r2SCAN+rVV10 run on Ba₅BeB₂N₆ (space group P4/mmm), (1 0 0) slab (remark: may be polar) finished: surface energy = 1.43 J/m²
r²SCAN run on Re25Ga4 (space group I-43m) finished: magnetic moment = 0.00 μB per atom
r²SCAN run on Sc₄C₂SbH₂ (space group P6₃/mmc) finished: shear modulus = 74 GPa, Young's modulus = 181 GPa
r2SCAN+D4 run on Ge₃I₄Br₂ (space group P3̄m1) finished: volume = 34.1 Å³ per atom
r²SCAN run on TaVMo4 (space group Cmmm) finished: volume = 15.6 Å³ per atom
r2SCAN+U run on Cu₆Ge₅O₁₄(SO₄) (space group P1) finished: volume = 17.3 Å³ per atom
r²SCAN run on Nb2CuZn2Al (space group Cmcm) finished: magnetic moment = 0.00 μB per atom
r²SCAN run on NiIrP6 (space group Pn-3) finished: magnetic moment = 0.10 μB per atom
r2SCAN+U+rVV10 run on Bi₂CoO₃(SO₄) (space group Pbcm) finished: magnetic moment = 0.00 μB per atom
r²SCAN run on CoRuAu₄Al₃ (space group Cmcm) finished: volume = 14.8 Å³ per atom
HSE06 run on Li₈GeO₆ (space group P6₃cm) finished: calculated least direct gap = 5.50 eV
r2SCAN+rVV10 run on Ag₆BiSbS₈ (space group P4̄2m) finished: volume = 24.2 Å³ per atom
r2SCAN+rVV10 run on AlZr₃GeSiTe₃ (space group Pmn2₁) finished: volume = 21.5 Å³ per atom
HSE06 run on copper(I) selenide (Cu₂Se) (space group P1̄) finished: calculated band gap = 0.72 eV; vs experiment: Cu2Se (phase not stated): band gap = 1.4 eV (300 K, indirect)
G0W0 from r2SCAN run on kappa-alumina finished: calculated least direct gap by G0W0 with spin-orbit coupling = 8.56 eV, calculated excess of the least direct gap over the band gap by G0W0 with spin-orbit coupling = 0.00 eV
the study of a defect (r2SCAN, against HSE06's band edges) run on double perovskite Ba₂ScNbO₆, Fᵢ finished: defect's formation energy in mid-gap, under the growth that favours it = 2.72 eV, mid-gap cost of interstitial F from its element = -0.59 eV
r2SCAN, against HSE06's band edges run on Ga5O7(OH) (space group P63mc), Zn on Ga's site finished: defect's deepest level, from the nearer band edge = 1.23 eV, dopant acceptor level above the valence-band top = 1.23 eV
r²SCAN run on V₃WNi₂N (space group Fd3̄m) finished: bulk modulus = 261 GPa
PBEsol run on LaNiC2 (space group Amm2) finished: density = 6.82 g/cm³, states at Fermi level = 0.54 per eV per atom
HSE06 run on Ba2BiAlO6 (space group Fm-3m) finished: calculated band gap = 1.19 eV
PBEsol run on Hf₃TeSe (space group I4mm) finished: shear modulus = 52 GPa, Young's modulus = 125 GPa
HSE06 run on PdSn4Te4 (space group P-43m) finished: calculated band gap = 0.00 eV
r²SCAN run on orthorhombic-I zirconia (space group Pbca) finished: mean surface energy of the equilibrium shape = 1.29 J/m², share of the equilibrium shape on its main form of face = 89 %, flatness of the equilibrium shape = 1, elongation of the equilibrium shape = 1.02, sphericity of the equilibrium shape = 0.88, formation energy of a 5 nm particle = -3.603 eV per atom; vs experiment: ZrO2 (monoclinic, P21/c): mean surface energy = 1.9 J/m² (surface enthalpy, derived from calorimetric data)
r²SCAN run on ScFePd₂ (space group I4/mmm) finished: formation energy = -0.48 eV per atom
HSE06 run on lanthanum hafnate pyrochlore finished: calculated least direct gap = 5.98 eV
r2SCAN+U run on FeIrTa₂O₈ (space group Imm2) finished: magnetic moment = 0.00 μB per atom
r²SCAN run on Si₄B₄O₇N₄H₂ (space group Pm) finished: electronic permittivity by r2SCAN = 2.40
HSEsol run on Pb₇Al₁₆CrSe₁₆S₁₆ (space group P2) (remark: the magnetic order is undecided) finished: largest atomic moment = 3.54 μB, magnetisation = 0.03 T
r2SCAN+rVV10 run on In₈AlAs₉ (space group I4̄m2), (3 3 2) slab finished: surface energy = 0.72 J/m²
r²SCAN run on Na₃Ti₃Mo₄Si₄N₁₆ (space group Pm) finished: formation energy = -1.07 eV per atom
r2SCAN+rVV10 run on CsLaTe₂ (space group C2/m) finished: density = 5.14 g/cm³, energy above competing phases = 38 meV/atom, cohesive energy = 4.22 eV/atom
r²SCAN run on TaGa₂ (space group Cmcm), (0 2 1) slab finished: work function = 4.28 eV